Calculated properties

InGaWO6 [P-421m], neutral Ga antisite on the W site, 36 atoms per supercell by PBEsol (remark: doubtful: the moment doesn't fit the electron count, so bands are partly filled on this k-mesh) -> net spin moment of the cell 2.401 μB, largest spin moment on one atom 0.413 μB
BaP2O4H4 [Ccce], neutral H interstitial, 44 atoms per supercell by rVV10 -> net spin moment of the cell 1 μB, largest spin moment on one atom 0.101 μB
BaTi2AlO6 [Cm], neutral F interstitial, 30 atoms per supercell by r2SCAN+rVV10 -> net spin moment of the cell 2 μB, largest spin moment on one atom 0.659 μB
CdAl2S3Se [P1], substitutional P on the Se site, substituted fraction x = 1/5 by PBEsol -> net spin moment of the cell 1 μB, largest spin moment on one atom 0.435 μB
VIn2AlO6 [R3], neutral vacant In site (site 2 of 2), 40 atoms per supercell by r2SCAN -> net spin moment of the cell 5 μB, largest spin moment on one atom 1.616 μB
CoS2O6F2 [P-3], neutral S interstitial, 33 atoms per supercell by rMS-RPBEl -> net spin moment of the cell 9 μB, largest spin moment on one atom 2.724 μB
Na2PtS2 [Cmc21], substitutional Cl on the S site (7-fold site), substituted fraction x = 1/12 by r2SCAN+rVV10 -> net spin moment of the cell 1 μB, largest spin moment on one atom 0.239 μB
NiTeO2 [R-3m], neutral vacant O site, 32 atoms per supercell by HSE06 -> net spin moment of the cell 1.083 μB, largest spin moment on one atom 1.727 μB